Relaxed structures from a DFT study of Ti at the coincidence interface of W(001) with TiN(001)

They can include metastable forms and reference structures, such as a clean host or a free molecule. Learned potentials proposed many of the starting structures, and made any amorphous part.

A periodic cell (N36Ti37W70), relaxed in r2SCAN with the first 26 atoms held:
143
Lattice="6.3378 6.3378 0 -6.3378 6.3378 0 -0.3245 -0.1591 23.2528" pbc="T T T"
N -2.118 2.062 18.87
N -2.119 6.201 18.91
Ti 0.068 2.067 19.05
Ti -2.116 4.141 18.964
Ti 2.026 4.206 18.97
Ti -4.272 6.193 19.004
Ti 0.036 6.19 19.003
Ti 2.041 8.398 19.037
Ti 0.068 10.536 18.996
N -4.201 4.13 19.093
N -0.037 4.132 19.072
Ti 4.22 6.175 19.131
N -6.37 6.317 19.1
N 2.133 6.314 19.102
N -4.193 8.297 19.132
N -0.04 8.288 19.119
Ti -2.117 8.389 19.137
N -2.12 10.441 19.359
W -0.519 0.673 21.23
W -3.765 3.986 21.232
W -0.496 3.985 21.228
W 2.596 7.008 21.234
W -3.68 7.329 21.275
W -0.574 7.338 21.261
W 2.849 3.907 21.353
W -0.785 10.265 21.368
W -0.225 0.974 1.131
W -3.389 4.135 1.122
W -0.239 4.134 1.12
W -3.408 7.287 1.14
W -0.218 7.288 1.138
W 2.934 7.314 1.131
W 2.926 4.138 1.153
W -0.217 10.476 1.155
W 1.347 2.547 2.704
W -1.816 2.553 2.68
W -4.984 5.718 2.706
W -1.817 5.713 2.684
W 1.351 5.719 2.703
W 4.521 5.726 2.723
W -1.816 8.884 2.739
W 1.358 8.887 2.705
W -0.236 0.965 4.292
W -3.406 4.134 4.287
W -0.234 4.134 4.289
W 2.935 4.133 4.293
W -3.407 7.3 4.297
W -0.234 7.303 4.295
W 2.933 7.305 4.295
W -0.236 10.472 4.295
W -1.821 2.549 5.841
W -1.821 5.72 5.84
W 1.351 2.546 5.871
W -4.995 5.717 5.88
W 1.351 5.721 5.87
W 4.513 5.718 5.898
W -1.824 8.888 5.902
W 1.343 8.888 5.879
W -0.222 4.134 7.44
W 2.93 4.134 7.445
W -0.25 10.47 7.444
W -0.242 0.968 7.456
W -3.411 4.134 7.454
W -3.419 7.302 7.463
W -0.241 7.299 7.456
W 2.919 7.305 7.465
W -1.799 2.561 8.966
W -1.8 5.708 8.962
W 1.332 2.565 9.069
W -5.015 5.702 9.079
W 1.332 5.703 9.069
W 4.499 5.728 9.092
W -1.839 8.876 9.094
W 1.323 8.905 9.079
W 2.811 4.134 10.547
W -0.241 10.47 10.525
W -0.314 1.188 10.565
Ti -2.996 4.138 10.61
W -0.313 7.074 10.567
W -3.438 7.16 10.565
W 2.901 7.445 10.567
N -0.033 1.971 12.569
N -2.163 4.132 12.565
Ti -0.022 4.131 12.589
N 2.147 4.131 12.611
N -0.033 6.292 12.573
Ti -2.083 2.052 12.705
Ti -2.084 6.215 12.712
Ti 2.038 6.18 12.696
N -4.165 6.306 12.652
N 2.172 8.296 12.652
Ti -4.3 8.42 12.693
N -0.01 10.469 12.679
Ti -4.289 4.128 12.803
Ti -6.281 6.175 12.782
N 4.241 6.213 12.818
N -2.097 8.387 12.828
Ti 0.057 8.424 12.778
Ti -2.066 10.469 12.812
Ti -0.003 2.013 14.739
Ti -2.123 4.131 14.741
N -0.004 4.132 14.696
Ti -0.004 6.251 14.75
N -2.105 2.028 14.791
N -4.222 4.132 14.821
Ti 2.114 4.131 14.804
N -2.106 6.235 14.796
N 2.105 6.238 14.822
N -6.336 6.252 14.844
Ti -4.19 6.276 14.78
Ti 4.201 6.28 14.787
Ti -2.138 8.326 14.795
Ti 2.147 8.327 14.772
N -4.234 8.365 14.827
N 0.002 8.353 14.846
N -2.114 10.47 14.876
Ti -0.006 10.469 14.853
N 0.009 2.026 16.91
Ti -4.213 4.12 16.898
N -2.111 4.133 16.885
Ti -0.016 4.119 16.876
N 2.107 4.132 16.915
N 0 6.244 16.897
N -4.228 6.252 16.913
Ti -2.114 6.294 16.948
N 2.1 8.355 16.922
N -0.006 10.469 16.949
Ti -2.108 1.984 16.96
N 4.224 6.226 16.972
Ti -6.366 6.279 16.958
Ti 2.135 6.269 16.966
Ti -0.036 8.346 16.975
Ti -4.199 8.359 16.988
N -2.115 8.376 16.984
Ti -2.123 10.461 17.014
W -2.134 2.384 22.72
W -2.132 5.564 22.723
W 1.022 5.551 22.749
W 1.016 2.394 22.764
W -5.292 5.551 22.753
W 4.199 5.589 22.841
W 1.051 8.734 22.766
W -2.135 8.703 22.904

A periodic cell (N36Ti37W70), relaxed in r2SCAN with the first 26 atoms held:
143
Lattice="6.3378 6.3378 0 -6.3378 6.3378 0 -0.3245 -0.1591 23.2528" pbc="T T T"
N -2.118 2.062 18.87
N -2.119 6.201 18.91
Ti 0.068 2.067 19.05
Ti -2.116 4.141 18.964
Ti 2.026 4.206 18.97
Ti -4.272 6.193 19.004
Ti 0.036 6.19 19.003
Ti 2.041 8.398 19.037
Ti 0.068 10.536 18.996
N -4.201 4.13 19.093
N -0.037 4.132 19.072
Ti 4.22 6.175 19.131
N -6.37 6.317 19.1
N 2.133 6.314 19.102
N -4.193 8.297 19.132
N -0.04 8.288 19.119
Ti -2.117 8.389 19.137
N -2.12 10.441 19.359
W -0.519 0.673 21.23
W -3.765 3.986 21.232
W -0.496 3.985 21.228
W 2.596 7.008 21.234
W -3.68 7.329 21.275
W -0.574 7.338 21.261
W 2.849 3.907 21.353
W -0.785 10.265 21.368
W -0.213 0.96 1.13
W -3.378 4.121 1.12
W -0.228 4.12 1.122
W -3.395 7.273 1.141
W -0.207 7.274 1.135
W 2.946 7.3 1.134
W 2.938 4.124 1.154
W -0.204 10.461 1.157
W -1.801 2.533 2.683
W 1.363 2.528 2.704
W -4.966 5.698 2.708
W -1.8 5.693 2.689
W 1.367 5.7 2.703
W 4.539 5.705 2.721
W -1.801 8.863 2.74
W 1.374 8.868 2.705
W -0.214 0.938 4.287
W -3.382 4.106 4.285
W -0.212 4.109 4.296
W 2.957 4.106 4.294
W -3.384 7.273 4.299
W -0.212 7.277 4.29
W 2.956 7.277 4.299
W -0.213 10.445 4.301
W -1.793 2.517 5.851
W 1.378 2.515 5.87
W -4.968 5.682 5.884
W -1.794 5.689 5.861
W 1.377 5.688 5.869
W 4.537 5.687 5.886
W 1.375 8.849 5.878
W -1.796 8.856 5.901
W -0.206 0.922 7.441
W -3.377 4.096 7.439
W 2.96 4.094 7.444
W -0.206 7.266 7.444
W -0.198 4.099 7.455
W -3.384 7.26 7.466
W 2.955 7.263 7.487
W -0.211 10.426 7.453
W -1.776 2.515 8.993
W -1.771 5.658 9.015
W 1.358 2.516 9.052
W -4.973 5.657 9.078
W 1.375 5.673 9.078
W 4.561 5.661 9.063
W -1.813 8.82 9.09
W 1.362 8.866 9.066
W -3.069 4.059 10.542
W 2.836 4.06 10.537
W -0.252 7.092 10.545
W -0.204 10.415 10.533
W -0.267 1.148 10.55
W -3.457 7.124 10.575
Ti 3.015 7.342 10.696
N -0.042 1.986 12.548
N -2.186 4.145 12.531
Ti -0.03 4.142 12.59
N 2.137 4.136 12.594
N -0.05 6.311 12.567
Ti -2.09 2.096 12.743
Ti -2.099 6.214 12.683
N -4.188 6.327 12.671
N 4.158 6.306 12.713
N 2.142 8.309 12.7
Ti -4.305 8.432 12.693
N -0.023 10.487 12.688
Ti -4.311 4.158 12.791
Ti -6.287 6.196 12.788
Ti 2 6.175 12.754
N -2.099 8.414 12.841
Ti 0.033 8.438 12.795
Ti -2.078 10.518 12.789
Ti -0.012 2.027 14.738
Ti -2.134 4.149 14.734
N -0.016 4.143 14.699
N -2.116 2.044 14.802
N -4.233 4.147 14.822
Ti 2.107 4.139 14.795
N -6.352 6.268 14.84
Ti -4.201 6.294 14.792
N -2.121 6.251 14.789
Ti -0.027 6.259 14.761
N 2.093 6.251 14.835
Ti 4.19 6.296 14.769
Ti -2.153 8.346 14.787
Ti 2.138 8.339 14.782
N -4.245 8.378 14.825
N -0.012 8.366 14.855
N -2.129 10.49 14.864
Ti -0.025 10.487 14.852
N 0.006 2.033 16.911
Ti -4.221 4.128 16.91
N -2.117 4.142 16.88
Ti -0.023 4.124 16.872
N 2.103 4.138 16.916
N -0.007 6.249 16.902
N -4.233 6.259 16.915
Ti 2.13 6.276 16.95
N 2.093 8.364 16.931
N -0.013 10.479 16.948
Ti -2.112 1.99 16.951
N 4.217 6.235 16.96
Ti -6.374 6.286 16.951
Ti -2.117 6.301 16.952
Ti -4.204 8.365 16.989
N -2.121 8.384 16.985
Ti -0.044 8.354 16.977
Ti -2.124 10.471 17.014
W -2.128 2.376 22.721
W 1.03 5.543 22.748
W -2.126 5.556 22.725
W 1.021 2.386 22.765
W -5.287 5.544 22.753
W 4.205 5.583 22.841
W 1.057 8.726 22.767
W -2.13 8.697 22.904

A periodic cell (N36Ti37W70), relaxed in r2SCAN with the first 26 atoms held:
143
Lattice="6.3378 6.3378 0 -6.3378 6.3378 0 -0.3245 -0.1591 23.2528" pbc="T T T"
N -2.118 2.062 18.87
N -2.119 6.201 18.91
Ti 0.068 2.067 19.05
Ti -2.116 4.141 18.964
Ti 2.026 4.206 18.97
Ti -4.272 6.193 19.004
Ti 0.036 6.19 19.003
Ti 2.041 8.398 19.037
Ti 0.068 10.536 18.996
N -4.201 4.13 19.093
N -0.037 4.132 19.072
Ti 4.22 6.175 19.131
N -6.37 6.317 19.1
N 2.133 6.314 19.102
N -4.193 8.297 19.132
N -0.04 8.288 19.119
Ti -2.117 8.389 19.137
N -2.12 10.441 19.359
W -0.519 0.673 21.23
W -3.765 3.986 21.232
W -0.496 3.985 21.228
W 2.596 7.008 21.234
W -3.68 7.329 21.275
W -0.574 7.338 21.261
W 2.849 3.907 21.353
W -0.785 10.265 21.368
W -0.214 0.988 1.129
W -3.377 4.149 1.12
W -0.228 4.148 1.122
W -3.396 7.301 1.144
W -0.206 7.302 1.137
W 2.947 7.328 1.131
W 2.937 4.153 1.153
W -0.204 10.491 1.157
W -1.8 2.573 2.685
W 1.363 2.568 2.704
W -4.967 5.738 2.706
W -1.8 5.733 2.687
W 1.367 5.74 2.703
W 4.537 5.748 2.724
W -1.799 8.906 2.736
W 1.376 8.908 2.708
W -0.214 0.992 4.287
W -3.381 4.161 4.285
W -0.211 4.16 4.296
W 2.957 4.161 4.294
W -3.383 7.328 4.302
W -0.212 7.33 4.289
W 2.955 7.333 4.297
W -0.213 10.5 4.301
W -1.793 5.752 5.85
W -1.794 2.58 5.863
W 1.377 2.58 5.871
W -4.963 5.756 5.879
W 1.378 5.753 5.87
W 4.542 5.751 5.896
W -1.801 8.92 5.89
W 1.37 8.923 5.883
W -0.207 1.002 7.443
W -3.376 4.173 7.439
W 2.961 4.175 7.444
W -0.205 7.346 7.441
W -0.198 4.17 7.456
W -3.382 7.344 7.487
W 2.953 7.348 7.467
W -0.21 10.515 7.454
W -1.769 2.611 9.019
W -1.777 5.754 8.991
W 1.375 2.596 9.079
W -4.976 5.743 9.065
W 1.358 5.752 9.051
W 4.525 5.785 9.088
W -1.777 8.945 9.065
W 1.365 8.951 9.079
W -0.249 1.171 10.543
W -3.07 4.213 10.542
W 2.836 4.209 10.537
W -0.203 10.528 10.534
W -0.268 7.115 10.553
W 2.884 7.481 10.576
Ti -3.317 7.265 10.698
N -2.186 4.119 12.532
N -0.05 1.951 12.564
Ti -0.03 4.121 12.587
N 2.136 4.125 12.595
N -0.043 6.277 12.553
Ti -2.097 2.053 12.678
Ti 2.034 6.168 12.694
N -4.195 6.295 12.701
N -2.18 8.296 12.721
N 2.15 8.276 12.67
N -0.023 10.45 12.689
Ti -4.31 4.103 12.79
Ti -6.308 6.161 12.799
Ti -2.091 6.167 12.751
N 4.238 6.186 12.833
Ti -4.34 8.425 12.753
Ti 0.055 8.403 12.783
Ti -2.078 10.418 12.789
Ti -0.024 2.006 14.749
Ti -2.133 4.114 14.735
N -0.016 4.121 14.699
Ti -0.014 6.237 14.75
N -2.121 2.013 14.784
N -4.234 4.118 14.822
Ti 2.107 4.125 14.795
N -2.116 6.219 14.807
N 2.094 6.225 14.82
Ti -4.2 6.263 14.79
Ti 4.185 6.261 14.781
Ti -2.149 8.307 14.776
N -0.015 8.336 14.841
Ti 2.137 8.31 14.784
N -4.246 8.353 14.84
N -6.351 6.239 14.853
N -2.13 10.449 14.864
Ti -0.025 10.45 14.853
N 0.003 2.02 16.914
Ti -4.221 4.112 16.91
N -2.117 4.124 16.88
Ti -0.023 4.115 16.873
N 2.103 4.127 16.915
N -4.235 6.243 16.923
N -0.004 6.237 16.899
Ti -2.118 6.287 16.938
N 2.096 8.348 16.923
N -0.012 10.461 16.948
Ti -2.111 1.978 16.964
N 4.219 6.218 16.973
Ti -6.373 6.271 16.961
Ti 2.13 6.261 16.967
Ti -0.044 8.339 16.968
Ti -4.206 8.352 16.971
N -2.121 8.368 16.972
Ti -2.123 10.45 17.013
W -2.128 2.391 22.723
W -2.126 5.572 22.725
W 1.023 2.401 22.764
W -5.285 5.559 22.754
W 1.028 5.559 22.75
W 4.206 5.596 22.84
W 1.056 8.742 22.767
W -2.13 8.711 22.903

A periodic cell (N36Ti37W70), relaxed in r2SCAN with the first 26 atoms held:
143
Lattice="6.3378 6.3378 0 -6.3378 6.3378 0 -0.3245 -0.1591 23.2528" pbc="T T T"
N -2.118 2.062 18.87
N -2.119 6.201 18.91
Ti 0.068 2.067 19.05
Ti -2.116 4.141 18.964
Ti 2.026 4.206 18.97
Ti -4.272 6.193 19.004
Ti 0.036 6.19 19.003
Ti 2.041 8.398 19.037
Ti 0.068 10.536 18.996
N -4.201 4.13 19.093
N -0.037 4.132 19.072
Ti 4.22 6.175 19.131
N -6.37 6.317 19.1
N 2.133 6.314 19.102
N -4.193 8.297 19.132
N -0.04 8.288 19.119
Ti -2.117 8.389 19.137
N -2.12 10.441 19.359
W -0.519 0.673 21.23
W -3.765 3.986 21.232
W -0.496 3.985 21.228
W 2.596 7.008 21.234
W -3.68 7.329 21.275
W -0.574 7.338 21.261
W 2.849 3.907 21.353
W -0.785 10.265 21.368
W -0.215 0.958 1.133
W -3.379 4.119 1.122
W -0.23 4.118 1.121
W -3.397 7.27 1.14
W -0.209 7.273 1.136
W 2.944 7.298 1.132
W 2.935 4.122 1.155
W -0.207 10.459 1.155
W -1.804 2.531 2.681
W 1.36 2.525 2.701
W -4.969 5.695 2.706
W -1.804 5.69 2.689
W 1.363 5.697 2.703
W 4.534 5.703 2.721
W -1.803 8.861 2.74
W 1.371 8.865 2.709
W -0.217 0.932 4.29
W -3.386 4.103 4.29
W -0.216 4.104 4.291
W 2.952 4.102 4.3
W -3.388 7.269 4.298
W -0.216 7.273 4.29
W 2.952 7.274 4.296
W -0.217 10.44 4.296
W -1.8 2.511 5.84
W 1.37 2.508 5.858
W -4.974 5.679 5.882
W -1.799 5.684 5.86
W 1.373 5.683 5.87
W 4.536 5.68 5.889
W 1.364 8.849 5.889
W -1.805 8.85 5.902
W -0.2 4.097 7.442
W -0.211 7.262 7.444
W -0.22 10.422 7.443
W -0.212 0.915 7.464
W -3.379 4.088 7.451
W 2.949 4.084 7.458
W -3.39 7.252 7.466
W 2.947 7.256 7.466
W -1.782 2.515 8.953
W 1.364 2.52 9.031
W -1.774 5.652 9.017
W -4.986 5.641 9.085
W 1.35 5.665 9.07
W 4.521 5.655 9.07
W -1.81 8.815 9.094
W 1.36 8.855 9.087
W 2.817 4.063 10.549
W -0.219 10.417 10.524
Ti -0.328 1.183 10.628
W -3.028 4.039 10.561
W -3.463 7.131 10.568
W -0.263 7.069 10.56
W 2.963 7.369 10.582
N -2.18 4.148 12.543
N -0.047 1.997 12.581
Ti -0.027 4.142 12.588
N 2.141 4.144 12.606
N -0.045 6.309 12.576
Ti -2.112 2.092 12.735
Ti -2.102 6.218 12.685
Ti 2.022 6.188 12.707
N -4.192 6.343 12.663
N 4.219 6.292 12.722
N 2.14 8.312 12.677
Ti -4.304 8.442 12.705
N -0.022 10.49 12.679
Ti -4.313 4.191 12.783
Ti -6.288 6.201 12.818
N -2.099 8.413 12.84
Ti 0.033 8.44 12.794
Ti -2.068 10.509 12.798
Ti -0.012 2.034 14.748
Ti -2.136 4.149 14.732
N -0.013 4.149 14.697
N -2.118 2.047 14.799
Ti 2.111 4.148 14.8
N -4.231 4.151 14.82
Ti -4.201 6.297 14.791
N -2.117 6.253 14.79
Ti -0.017 6.263 14.754
N 2.096 6.255 14.82
Ti 4.191 6.3 14.774
Ti -2.148 8.347 14.793
Ti 2.136 8.344 14.783
N -4.242 8.383 14.831
N -6.35 6.27 14.852
N -0.009 8.369 14.852
N -2.124 10.492 14.866
Ti -0.017 10.486 14.853
N 0.005 2.036 16.919
Ti -4.218 4.128 16.908
N -2.117 4.143 16.878
Ti -0.022 4.128 16.876
N 2.105 4.142 16.915
Ti -6.373 6.289 16.946
N -4.231 6.26 16.916
N -0.005 6.252 16.898
N 2.094 8.365 16.926
N -0.011 10.479 16.949
Ti -2.111 1.992 16.952
N 4.218 6.235 16.961
Ti -2.116 6.303 16.953
Ti 2.132 6.277 16.959
Ti -4.204 8.367 16.988
N -2.12 8.385 16.985
Ti -0.043 8.352 16.978
Ti -2.123 10.472 17.011
W -2.129 2.376 22.72
W 1.028 5.543 22.748
W -2.127 5.556 22.725
W 1.02 2.386 22.763
W -5.288 5.543 22.752
W 4.204 5.582 22.841
W 1.056 8.726 22.768
W -2.131 8.697 22.904

A periodic cell (N36Ti37W70), relaxed in r2SCAN with the first 26 atoms held:
143
Lattice="6.3378 6.3378 0 -6.3378 6.3378 0 -0.3245 -0.1591 23.2528" pbc="T T T"
N -2.118 2.062 18.87
N -2.119 6.201 18.91
Ti 0.068 2.067 19.05
Ti -2.116 4.141 18.964
Ti 2.026 4.206 18.97
Ti -4.272 6.193 19.004
Ti 0.036 6.19 19.003
Ti 2.041 8.398 19.037
Ti 0.068 10.536 18.996
N -4.201 4.13 19.093
N -0.037 4.132 19.072
Ti 4.22 6.175 19.131
N -6.37 6.317 19.1
N 2.133 6.314 19.102
N -4.193 8.297 19.132
N -0.04 8.288 19.119
Ti -2.117 8.389 19.137
N -2.12 10.441 19.359
W -0.519 0.673 21.23
W -3.765 3.986 21.232
W -0.496 3.985 21.228
W 2.596 7.008 21.234
W -3.68 7.329 21.275
W -0.574 7.338 21.261
W 2.849 3.907 21.353
W -0.785 10.265 21.368
W -0.216 0.988 1.129
W -0.23 4.149 1.12
W -3.38 4.15 1.122
W -3.399 7.302 1.141
W -0.209 7.303 1.139
W 2.944 7.329 1.131
W 2.934 4.154 1.154
W -0.207 10.493 1.155
W -1.805 2.574 2.684
W 1.359 2.569 2.704
W -4.971 5.739 2.709
W -1.804 5.734 2.684
W 1.364 5.741 2.7
W 4.534 5.748 2.724
W -1.804 8.907 2.737
W 1.371 8.909 2.705
W -0.219 0.993 4.287
W -3.387 4.162 4.29
W -0.217 4.163 4.29
W 2.952 4.163 4.299
W -3.389 7.33 4.298
W -0.217 7.335 4.293
W 2.95 7.335 4.295
W -0.218 10.502 4.296
W -1.802 5.755 5.839
W -1.8 2.582 5.86
W 1.372 2.582 5.871
W -4.976 5.753 5.888
W 1.369 5.758 5.857
W 4.532 5.754 5.897
W -1.803 8.924 5.894
W 1.363 8.923 5.881
W -0.213 1.003 7.443
W -3.38 4.177 7.45
W -0.201 4.17 7.441
W -0.222 10.516 7.443
W 2.948 4.181 7.457
W -3.391 7.348 7.464
W -0.212 7.35 7.463
W 2.948 7.351 7.467
W -1.774 2.614 9.017
W -1.785 5.75 8.951
W 1.363 5.745 9.03
W 1.349 2.6 9.07
W -4.98 5.749 9.085
W 4.527 5.786 9.091
W -1.819 8.945 9.074
W 1.351 8.962 9.085
W 2.816 4.2 10.549
W -0.221 10.524 10.524
W -0.263 1.193 10.558
W -3.027 4.225 10.561
Ti -0.329 7.076 10.63
W -3.386 7.227 10.578
W 2.878 7.472 10.569
N -2.181 4.118 12.543
N -0.046 1.956 12.572
Ti -0.027 4.122 12.588
N 2.141 4.118 12.606
N -0.048 6.267 12.585
Ti -2.102 2.048 12.68
Ti -2.115 6.176 12.742
Ti 2.037 6.159 12.708
N -4.197 6.294 12.677
N -2.115 8.314 12.74
N 2.146 8.261 12.66
Ti -4.316 8.413 12.704
N -0.022 10.449 12.68
Ti -4.312 4.075 12.783
Ti -6.309 6.161 12.798
N 4.237 6.189 12.831
Ti 0.053 8.398 12.814
Ti -2.068 10.428 12.797
Ti -0.014 2.003 14.742
Ti -2.136 4.116 14.733
N -0.013 4.116 14.697
N -2.116 2.013 14.785
N -4.232 4.115 14.82
Ti 2.111 4.117 14.801
N -6.347 6.237 14.85
N -2.118 6.217 14.803
Ti -0.012 6.23 14.758
N 2.097 6.221 14.826
Ti -4.203 6.26 14.791
Ti 4.189 6.26 14.787
N -4.243 8.35 14.825
Ti -2.147 8.304 14.783
Ti 2.136 8.308 14.782
N -0.011 8.336 14.854
N -2.123 10.449 14.867
Ti -0.017 10.453 14.854
N 0.005 2.018 16.91
Ti -4.218 4.113 16.908
N -2.117 4.124 16.878
Ti -0.021 4.111 16.877
N 2.104 4.124 16.914
N -4.234 6.243 16.918
N -0.004 6.234 16.907
Ti -2.116 6.286 16.94
N 2.097 8.348 16.924
N -0.011 10.462 16.949
Ti -2.111 1.976 16.964
N 4.22 6.218 16.974
Ti -6.372 6.274 16.961
Ti 2.13 6.26 16.965
Ti -0.042 8.337 16.962
Ti -4.203 8.352 16.982
N -2.12 8.368 16.975
Ti -2.124 10.45 17.011
W -2.129 2.392 22.722
W -2.128 5.572 22.723
W 1.027 5.559 22.748
W 1.021 2.402 22.764
W -5.287 5.559 22.755
W 4.204 5.597 22.84
W 1.055 8.742 22.766
W -2.13 8.711 22.904

A periodic cell (N36Ti37W70), relaxed in r2SCAN with the first 26 atoms held:
143
Lattice="6.3378 6.3378 0 -6.3378 6.3378 0 -0.3245 -0.1591 23.2528" pbc="T T T"
N -2.118 2.062 18.87
N -2.119 6.201 18.91
Ti 0.068 2.067 19.05
Ti -2.116 4.141 18.964
Ti 2.026 4.206 18.97
Ti -4.272 6.193 19.004
Ti 0.036 6.19 19.003
Ti 2.041 8.398 19.037
Ti 0.068 10.536 18.996
N -4.201 4.13 19.093
N -0.037 4.132 19.072
Ti 4.22 6.175 19.131
N -6.37 6.317 19.1
N 2.133 6.314 19.102
N -4.193 8.297 19.132
N -0.04 8.288 19.119
Ti -2.117 8.389 19.137
N -2.12 10.441 19.359
W -0.519 0.673 21.23
W -3.765 3.986 21.232
W -0.496 3.985 21.228
W 2.596 7.008 21.234
W -3.68 7.329 21.275
W -0.574 7.338 21.261
W 2.849 3.907 21.353
W -0.785 10.265 21.368
W -0.221 0.975 1.128
W -3.385 4.135 1.118
W -0.236 4.134 1.12
W -3.403 7.287 1.142
W -0.215 7.288 1.135
W 2.939 7.314 1.132
W 2.929 4.138 1.151
W -0.213 10.477 1.159
W 1.352 2.547 2.703
W -1.812 2.553 2.682
W -4.978 5.718 2.703
W -1.812 5.713 2.685
W 1.356 5.72 2.701
W 4.526 5.727 2.719
W -1.812 8.885 2.734
W 1.364 8.887 2.702
W -0.229 0.963 4.284
W -3.398 4.134 4.281
W -0.226 4.134 4.288
W 2.943 4.134 4.291
W -3.399 7.3 4.303
W -0.227 7.305 4.286
W 2.94 7.305 4.3
W -0.229 10.472 4.302
W -1.812 5.722 5.849
W -1.812 2.547 5.851
W 1.361 2.546 5.868
W -4.989 5.717 5.872
W 1.36 5.722 5.867
W 4.521 5.715 5.885
W -1.817 8.891 5.891
W 1.349 8.889 5.872
W -0.23 0.965 7.438
W -3.394 4.134 7.429
W -0.211 4.134 7.44
W 2.937 4.134 7.443
W -0.229 7.303 7.438
W -3.408 7.3 7.476
W 2.929 7.307 7.477
W -0.239 10.47 7.474
W -1.786 2.576 8.989
W -1.786 5.693 8.984
W 1.332 2.559 9.068
W -4.989 5.705 9.053
W 1.332 5.709 9.067
W 4.493 5.745 9.07
W -1.844 8.859 9.073
W 1.348 8.902 9.053
W -0.306 1.161 10.547
W -3.055 4.137 10.54
W 2.831 4.134 10.533
W -0.307 7.101 10.549
W -3.465 7.135 10.583
W 2.875 7.468 10.584
Ti -0.228 10.47 10.564
N -2.177 4.132 12.526
N -0.042 1.971 12.559
Ti -0.024 4.131 12.587
N 2.149 4.13 12.599
N -0.043 6.291 12.563
Ti -2.095 2.058 12.682
Ti -2.096 6.208 12.688
Ti 2.034 6.175 12.691
N -4.181 6.319 12.681
N 2.157 8.283 12.681
Ti -4.305 8.425 12.689
N -0.015 10.468 12.672
Ti -4.301 4.128 12.792
Ti -6.288 6.181 12.803
N 4.242 6.21 12.831
N -2.095 8.39 12.841
Ti 0.05 8.418 12.799
Ti -2.066 10.468 12.827
Ti -0.009 2.017 14.736
Ti -2.128 4.131 14.723
N -0.01 4.132 14.691
Ti -0.011 6.247 14.747
N -2.109 2.031 14.785
N -4.224 4.132 14.817
Ti 2.11 4.132 14.801
N -2.11 6.232 14.79
N 2.1 6.236 14.822
Ti -4.189 6.282 14.79
Ti 4.196 6.284 14.789
Ti -2.142 8.322 14.796
Ti 2.147 8.32 14.782
N -4.239 8.367 14.827
N -6.339 6.253 14.85
N -0.001 8.351 14.853
N -2.119 10.47 14.88
Ti -0.008 10.469 14.859
N 0.008 2.027 16.909
Ti -4.214 4.12 16.903
N -2.113 4.133 16.875
Ti -0.02 4.12 16.871
N 2.106 4.132 16.916
N -0.002 6.242 16.897
N -4.228 6.252 16.916
N 2.1 8.356 16.924
Ti -2.106 1.984 16.962
N 4.222 6.226 16.973
Ti -6.368 6.28 16.956
Ti -2.112 6.294 16.951
Ti 2.133 6.268 16.967
Ti -0.039 8.345 16.973
Ti -4.202 8.36 16.988
N -2.117 8.376 16.985
Ti -2.121 10.461 17.014
N -0.006 10.47 16.958
W -2.132 2.384 22.721
W -2.13 5.564 22.724
W 1.025 5.551 22.748
W 1.018 2.394 22.764
W -5.29 5.551 22.751
W 4.202 5.59 22.839
W 1.054 8.734 22.765
W -2.133 8.703 22.902
